DFT results

compound  symmetry  system  method  remark  result
a-SiO2 with 4.1 Si-CH3 groups/nm²  -  etch step (*O)3Si(CH3) + HF(g) + NH3(g) → (*O)2SiF(CH3) + *OH + NH3(g) (HF breaking the Si-O back bond, with NH3 as the proton's relay), at the Si that starts bonded to O at 1.62, O at 1.64, O at 1.67 and C at 1.85 Å, whose 1.62 Å bond breaks, 1.45 nm² cell  HSE06-D3(BJ)//r2SCAN+rVV10 with a CCSD(T) cluster correction  r2SCAN+rVV10 missed its lab check on barriers; a better way to the gas may need less; may include the release of crowding strain; one patch of a glass that a learned potential made; one site of one small amorphous model  overall barrier (largest rise from any state to a later one, desorption included) 0.89 eV
AlN(10-10), with one NH2 on each top Al and one H on each top N  -  reaction N-AlEt2* + N2H4 → N-AlEt(NHNH2)* + C2H6 (co-reactant's ligand exchange; following N-H* + AlEt3 → N-AlEt2* + C2H6; the grafted Al is bonded to one N and one NH2 of the surface), 0.93 nm² cell  HSE06-D3(BJ)//r2SCAN+rVV10  r2SCAN+rVV10 missed its lab check on barriers  activation barrier (from the adsorbed state) 1.49 eV; transition-state energy (relative to the separated reactants) 0.96 eV; reverse barrier (from the adsorbed products) 2.03 eV
the second intermediate in the aqueous cleavage of the Si-O bond of SiF3-OPO(OH)2 (a cluster model of phosphosilicate glass) by acid hydrolysis with H3O⁺  -  3 further explicit waters, etchant at 1 mol/L, associative path; at this point: adduct  ωB97M-V/SMD//B3LYP-D4  -  Si-O Wiberg bond order (bond to the leaving group) 0.47; intrinsic atomic orbital charge on the central Si 2.04 e; intrinsic atomic orbital charge on the leaving O -0.96 e
bixbyite In2O3  Ia-3  Ge on In's site next to Si on In's site, charge +2, on the In site with 6 O at 2.13 to 2.23 Å  r²SCAN  -  Bader charge of In (mean over 2 atoms 4.2 Å from the defect's centre) 1.92 e; Bader charge of O (one atom 4.2 Å from the defect's centre) -1.27 e; Bader charge of In (one atom 4.5 Å from the defect's centre) 1.94 e; Bader charge of In (one atom 5.2 Å from the defect's centre) 1.95 e
adsorbed cyclo[CH2CH2CH2CHCH] on the Al-terminated Al3Ti(110) surface  -  -  rev-vdW-DF2  this method missed its lab check  adsorption energy (negative if bound) -0.53 eV; formation energy (against CH4(g) and H2(g)) 4.27 eV
an isolated pair of neutral Al and Zr atoms  -  lowest electronic state found  scalar-relativistic r2SCAN  -  highest occupied orbital energy (1.1 Å apart) -3.20 eV; highest occupied orbital energy (1.2 Å apart) -3.49 eV; highest occupied orbital energy (1.3 Å apart) -3.20 eV; highest occupied orbital energy (1.4 Å apart) -3.04 eV; highest occupied orbital energy (1.5 Å apart) -2.94 eV; highest occupied orbital energy (1.6 Å apart) -3.62 eV
electron-induced heterolytic cleavage PO2H → P(O)H⁺ + O⁻ in the gas phase  -  -  CCSD(T)//ωB97X-D3(BJ)  not checked against measurements  thermochemical threshold energy at 0 K 14.71 eV
one additional N atom incorporated in an amorphous TiSi matrix  -  in one cell, at the highest saddle of the easiest endless path, with nearby atoms Si 1.77, Ti 2.00, Ti 2.04, Ti 2.16, Ti 2.34 Å away, without zero-point energy  PBEsol on rescaled r2SCAN geometries  not checked against measurements; for H in metallic glasses such barriers are mostly above the measured ones; a learned potential made the glass  activation energy of permeation (per atom, from N2 gas) -0.16 eV; activation energy of diffusion 2.25 eV
isolated TiO2(110) slab of 13 cation layers cleaved from bulk anatase (I41/amd)  -  bare  PBEsol on r2SCAN+rVV10 geometries  not checked against measurements; these methods wrongly put other TiO2 phases below rutile  energy relative to the bulk rutile (P42/mnm) phase 230.3 meV per cation; energy of the crystal that it was cut from relative to the bulk rutile (P42/mnm) phase -63.4 meV per cation
clean Si(001)-2x1 with its in-plane lattice constant changed by +1.5%  -  reaction As (adatom) + Si (top layer) → As (top layer) + Si (adatom) (incorporation of an adatom), 2.44 nm² cell  HSE06-D3(BJ)//r2SCAN+rVV10  not checked against measurements  incorporation energy (negative if favourable) -0.33 eV
6-atom Ta nucleus on a Ti(0001) substrate  -  lowest flat-lying form  PBEsol  the program warned about an electronic state; the slab's magnetism may be an artefact  shortest Ta-Ta distance within the cluster 2.53 Å; shortest distance to a surface Ti atom 2.50 Å; net Hirshfeld spin moment on the cluster 0.0 μB; adhesion energy against the free cluster frozen in this shape (positive if bound) 23.72 eV
aqueous cleavage of the Si-Cl bond of Si(OSiH3)3-Cl (a cluster model of SiO2 with leftover Cl) by F⁻  -  3 further explicit waters, etchant at 1 mol/L, associative path  PBE0-D3(BJ)/SMD//B3LYP-D4  this method missed its lab check; the change with temperature is unreliable; rough, as its top isn't a saddle  log10 of the Eyring rate per bond in s⁻¹ (80 °C, 1 mol/L of etchant) 3.9